Simulation summary

Nd1 Sb1 Zr1 (space group I4/mmm)
functional: PBEsol
shear modulus of elasticity: 42 GPa
Young's modulus E: 107 GPa